Computed values

According to DFT-PBEsol, BaTa2Se2S4 in Cm (at 0.5 GPa) (remark: doubtful) has an electron effective mass m* of 1.10 m_0.
At the DFT (LDA) level, CaIn2SnO6 in R-3, #148 shows an electron effective mass m* of 0.31 m_0.
According to DFT-PBEsol, paraelectric PbBi2Ta2O9 has an electron effective mass m* of 0.44 m_0.
According to DFT-PBEsol, PbTaNO2 in Imma (remark: doubtful) has an electron effective mass m* of 0.38 m_0.
According to HSE06+D3, Hf3S5Se in Cm, #8 (applied [010]–[100] shear of +2.25%) (remark: doubtful) has an electron effective mass m* of 0.56 m_0.
At the WC level, Li4HF3 in Pm-3m shows an electron effective mass m* of 1.21 m_0.
At the DFT (r2SCAN) level, C4H7BrINTe2 in Cc (+2% uniaxial strain along [001], other dimensions held) (remark: doubtful: a control may not isolate what it is meant to, or may not be quite as described) shows an electron effective mass m* of 2.85 m_0.
According to rSCAN, GeSi5 in C222, #21 (-1.5% (001) biaxial strain) has an electron effective mass m* of 0.34 m_0.
According to mBEEF, HgAl4As4Se in R3m (on the lattice of HgGa4As4Se) has an electron effective mass m* of 0.14 m_0.
According to optB88-vdW, NiPtO4 in P-3m1, #164 (remark: doubtful: the gap is so narrow that the bands may be inverted) has an electron effective mass m* of 1.25 m_0.
At the HSEsol level, Al2OTe2 in Imm2 shows an electron effective mass m* of 0.39 m_0.
At the r2SCAN+D3(BJ) level, C10H4Br4N2 in Cc (at 6 GPa) shows an electron effective mass m* of 2.06 m_0.
According to DFT-PBEsol, MnTiF6 in Fm-3m, #225 (-1.5% (111) biaxial strain) (remark: doubtful) has an electron effective mass m* of 2.48 m_0.
At the optB88-vdW level, C6H18AlCl3N2 in Pnma, #62 (under uniaxial strain of -1% in the [100] direction) (remark: doubtful: the result may have an error that comes from the set-up or the analysis) shows an electron effective mass m* of 1.38 m_0.
At the hybrid DFT (HSE06) level, La2TaNbO8 in P2, #3 (applied [100]–[010] shear of +1.5%) (remark: doubtful) shows an electron effective mass m* of 2.56 m_0.
At the rVV10 level, C6H3Cl3 in C2/c, #15 (P = 2 GPa) shows an electron effective mass m* of 2.47 m_0.
According to DFT-PBEsol, Ti4IrRh3As4 in P-43m, #215 has an electron effective mass m* of 0.59 m_0.
According to DFT-PBEsol, Pb3CdSe4 in R-3m, #166 has an electron effective mass m* of 0.12 m_0.
According to mBJ, Ca4PdS6 in R-3c has an electron effective mass m* of 0.37 m_0.
At the rVV10 level, hexachlorobenzene (C6Cl6) shows an electron effective mass m* of 0.73 m_0.
According to DFT (r2SCAN), orthorhombic ZnSiN2 in Pna21 has an electron effective mass m* of 0.34 m_0.
According to HSE06+D3, C14H8Se2 in Pbca, #61 (P = 2 GPa) has an electron effective mass m* of 1.65 m_0.
According to HSE06+D3(BJ), C18H8N4O2 in C2/m, #12 (+2% axial strain along [100] at fixed cross-section) (remark: doubtful) has an electron effective mass m* of 1.39 m_0.
At the DFT-PBEsol level, CaNaAuGeS4 in C2 (-4.5% biaxial strain in the (010) plane, other dimensions held) shows an electron effective mass m* of 0.51 m_0.